First-principles data

When a H–Zn defect pair (H_i–Zn_Ga) in monoclinic gallia (minimum-energy configuration at every charge state) is calculated with HSE06 (remark: the supercell may bias an open shell's anisotropy; not checked against measurements), the change in formation energy per unit tensile biaxial strain in the (001) plane for charge state +1 with the Fermi level at the valence band maximum is -118 meV/% and the formation energy strain slope, uniaxial tension ∥ [100], q = +1, EF − E_VBM = 0 is -60 meV/%.
We ran r2SCAN on a H–Ti defect pair (H_i–Ti_Hf) in orthorhombic hafnium dioxide [Pca21, No. 29] (minimum-energy configuration at every charge state) (remark: the supercell may bias an open shell's anisotropy; not checked against measurements) and found that its formation energy sensitivity to equibiaxial tensile strain in the (001) plane for the defect with charge 0, ∂E_form/∂ε is 25 meV/% and its strain derivative of the defect formation energy under uniaxial tension along [100], charge state 0 is 9 meV/%.
We ran r2SCAN on a H–vacancy defect pair (H_i–V_Si) in low quartz (silicon(IV) oxide) (minimum-energy configuration at every charge state) (remark: the supercell may bias an open shell's anisotropy; depends on the cell's size; not checked against measurements) and found that its change in formation energy per unit tensile biaxial strain in the (001) plane for charge state +1 with the Fermi level at the valence band maximum is -98 meV/%, its dE_f/dε for uniaxial stress ∥ [100] (ε > 0 in tension, q = +1, EF = E_VBM, min. over orientations) is -121 meV/% and its max ∂E_form/∂ε for [100] uniaxial stress, tension positive, maximum taken over orientations, charge state q = +1, εF = VBM is 3 meV/%.
When a Si–Hf defect pair (SiAl–HfAl) in θ-aluminium oxide (minimum-energy configuration at every charge state) is calculated with r2SCAN (remark: the supercell may bias an open shell's anisotropy; not checked against measurements), the change in formation energy per unit tensile biaxial strain in the (001) plane for charge state -1 with the Fermi level at the valence band maximum is -132 meV/% and the formation energy strain slope, uniaxial tension ∥ [100], q = -1, EF − E_VBM = 0 is 20 meV/%.